First-principles data

| formula | space group | system | theory | remark | result |
|---|---|---|---|---|---|
| germanium (Ge) | Fd-3m, no. 227 | substitutional P on the Ge site at the 90° Shockley partial dislocation, Burgers vector 1/6⟨112⟩, line along ⟨110⟩, glide plane (111), core structure: glide set, with the single-period reconstruction, one defect per 16.1 Å of line | dielectric-dependent r2SCAN hybrid on r2SCAN geometries | the same calculation in r2SCAN missed its lab check in Si; an electronic state is unsure | dislocation binding energy with the Fermi level at the middle of the band gap, positive if attractive, defect charge +1 in the bulk and -1 at the dislocation core 0.46 eV |
| C on O's site with added H near the interface of amorphous SiO2 on amorphous InGaZnO4 (model 2) | - | d_int = 1.9 Å (in a-InGaZnO4, from interface #1) | TASK | one site in one model; one charge is only metastable; the passivant doesn't stay bonded at the defect; includes a wider rearrangement of the stack; an unsure charge correction; its depth differs with its charge; the same calculation in HSE06 missed its lab check | (+5/+4) charge transition level above the a-InGaZnO4 VBM 3.91 eV |
| clean (110) surface of InAs | - | C atom (in C6H14N; bonded to H, N and 2 C; one of 2 alike) of the adsorbed product of the step SiH3(NiPr2) → SiH3* + NiPr2*, coverage 0.64 × 10¹⁴ cm⁻² | HSE06 ΔSCF on r2SCAN+rVV10 geometries | not checked against measurements; the product may have lower forms | core-level C 1s binding-energy shift (relative to C bonded to H, N and 2 C in gaseous SiH3(NiPr2)) -1.72 eV |
| chd adsorbed on Ru(0001) precovered with 3.1 Me-amd per nm² | - | 1.59 nm² cell, Me-amd: N,N'-dimethylacetamidinate, chd: 1,3-cyclohexadiene | rev-vdW-DF2 | this method missed its lab check on clean surfaces | energy of adsorption (negative = exothermic) -0.43 eV |